Computed values

| Formula | Symmetry | System | Method | Remark | Work function [eV] |
|---|---|---|---|---|---|
| orthorhombic IrIn₂BiO₈(010) | Cmmm, orthorhombic | 10.4 Å thick layer | mBEEF | not the ground state | 6.62 |
| tetragonal V₄Al₅(001) | I4/mmm, tetragonal | 3.5 Å thick layer | r²SCAN+rVV10 | - | 4.36 |